First-principles data

Crystal; System; Functional; Remark; Initial-state contribution to the O 1s binding energy shift from the average over O atoms in the defect-free film [eV]; Initial-state contribution to the O 1s binding energy shift, referenced to the same atom with no defect present [eV]
amorphous InGaZnO4; "O atom (of a hydroxyl; neighbours Ga at 1.88 Å (which has 4 O), Zn at 2.09 Å (5 O), Zn at 2.25 Å (5 O); H at 0.974 Å; 0.97 Å from the defect) at interstitial H (charge +1; as a hydroxyl; nearest metals Ga at 2.4 Å, Zn at 2.5 Å, Zn at 2.7 Å, Zn at 2.8 Å and Ga at 3.0 Å)"; DFT-r2SCAN; "not checked against measurements; a learned potential made the glass; without the cell's charged background, about 0.2 eV higher per unit of positive charge; with the core hole its sign may differ"; 1.17; 1.90